Computed values

## reaction Ru(acac)* + H* → Ru* + Hacac* on Ru(10-15), Hacac: acetylacetone (enol), acac: acetylacetonate
optB88-vdW//rev-vdW-DF2 results
remark: this method puts whole depositions too far uphill
ΔE_rxn (species adsorbed separately): 0.53 eV

## a-InGaO (In:Ga = 3:1), O atom (bonded to 2 In and 1 Ga; 3.66 Å from the defect) at an O vacancy (charge 0; the missing O was bonded to 3 In; nearest metals In at 1.8 Å, In at 2.2 Å, In at 2.3 Å, In at 2.8 Å and Ga at 3.8 Å)
r2SCAN meta-GGA results
remark: such values missed their lab check; a learned potential made the glass
electric quadrupole coupling constant C_Q of the O-17 nucleus: 2.87 MHz
quadrupolar asymmetry: 0.77

## tin-doped ZrO2, monoclinic P21/c polymorph, 3.12% cation-site doping, cell and ions relaxed to zero stress, single Zr31SnO64 SQS cell
DFT-LDA results
mean static dielectric constant at fixed strain: 19.4
lowest principal static κ at fixed strain: 15.9
intermediate principal static dielectric constant at constant strain: 20.2
largest principal static dielectric constant at fixed strain: 22.1

## bare RuAl(110), surface Ru atom (bonded to H, 6 Al and 4 Ru; level with the adsorbate-free surface's top heavy atom; one of 2 alike) beside intact adsorbed Ti(NMe2)4, coverage 1.00 per nm²
RPBE ΔSCF on r²SCAN+rVV10 geometries results
remark: its lab check passed, but had no case like this
Ru 3d5/2 chemical shift referenced to the substrate's own Ru 3d5/2 line: -0.15 eV

## gaseous AsO2I, name: iododioxoarsenic
PBE0-D3(BJ)//ωB97X-D3(BJ) results
remark: not checked against measurements; probably a little low, as the bonds to iodine come out too short
EA_vert: 1.72 eV
vertical detachment energy (VDE) of the anion: 3.91 eV

## monoclinic (P21/c) HfO2 with Ca on 3.12% of the cation sites, compensating vacancies on 1.56% of the O sites and uncompensated vacancies on 1.56% of the O sites, stress-free, one quasi-random Hf31CaO62 cell
DFT (PBEsol) results
remark: not checked against measurements
calculated VBM–CBM gap (counting any defect levels): 1.8 eV

## SiOCH model surface of methylated a-SiO2 (2.8 Si-CH3/nm², 1.4 OH/nm²), (1-ethyl-1,4-cyclohexadiene)(ethylbenzene)ruthenium adsorbed on a full inhibitor layer of acetic acid (bound by AcOH + OH* → C2H3O2* + H2O; 0.7 per nm²), 1.45 nm² periodic slab model
transition-state theory on optB88-vdW//r²SCAN+rVV10 results
remark: not checked against measurements; crowded by its periodic images; one patch of a glass that a learned potential made; the slab may have a lower form; with estimated vibrations
Arrhenius activation energy of molecular desorption at 250 °C: 0.97 eV
log10(k_des/s⁻¹) for molecular desorption at 150 °C: 7.5
log10(k_des/s⁻¹) for molecular desorption at 250 °C: 9.8
log10(k_des/s⁻¹) for molecular desorption at 350 °C: 11.2

## amorphous In2O3 (a-In2O3), O atom (bonded to 4 In; 3.57 Å from the defect) at an O vacancy holding one H (charge +1; as H on metal; the missing O was bonded to 4 In; nearest metals In at 2.2 Å, In at 2.2 Å, In at 2.4 Å, In at 2.6 Å and In at 3.6 Å)
HSE06 on r²SCAN geometries results
remark: such values missed their lab check; a learned potential made the glass; includes a lasting rearrangement of the glass
electric quadrupole coupling constant C_Q of the O-17 nucleus: -2.90 MHz